F/Nb(110) with 1.1 F atoms nm⁻² adsorbed on the originally clean surface, surface unit cell of 0.92 nm² by r²SCAN+rVV10 (remark: from a provisional projection) → back-bond strength as mean ICOHP before modification, Nb–Nb bonds that stay intact at surface Nb bonding to 1 added F -2.13 eV, ICOHP_avg,after of retained Nb–Nb back bonds for surface Nb coordinated by 1 added F -1.97 eV